When a Hf atom (in C11H24HfN3; bonded to 3 N and 5 C, and to O of the surface) of reacted HfCp(NMe2)3 (turned into C11H24HfN3 (with H from the slab, on O)) on Ge(100)-(2×1), with one OH and one H on each dimer, and every OH on the same side of the row (coverage 0.78 per nm²) is calculated with PBEsol ΔSCF on r2SCAN+rVV10 geometries (remark: its lab check passed, but had no case like this; its calibration, in a metal, may not carry over; other products may be lower; less sure for a transition metal in a compound), the core-level Hf 4f7/2 binding energy (from the vacuum level of the adsorbate-free surface, calibrated to one measured line) is 19.85 eV.